First-principles data

DFT-r2SCAN run on monoclinic La8Sn2Si [C2/m] finished: average QTAIM charge of La = 0.72 e, average QTAIM charge of Sn = -1.88 e, average QTAIM charge of Si = -2.03 e
DFT-r2SCAN run on Mg3Pd2Zn [P4/mmm] finished: wavelength of the dip in reflectivity = 580 nm, reflectance at the dip = 69 %